DFT results

Al2B2P3Sb (space group P3m1); PET-OMAD-S (machine-learned potential) (remark: doubtful: the cell is unstable against strain in DFT); C11: 136.4 GPa; C12: 47.97 GPa; C13: 27.49 GPa; C33: 128.6 GPa; C44: -162.9 GPa
Na2CdSTe (space group P3m1); PET-OMat-S (machine-learned potential); bulk modulus B0: 25 GPa
SrAlB2O6 (space group R-3); WC; electronic density of states near the Fermi level (within about 0.2 eV): 0.770 states/eV per atom
Ca2MnBiO6 (space group C2/m), -1.6% [010] uniaxial strain; HSE; net spin moment: 0.36 μB/atom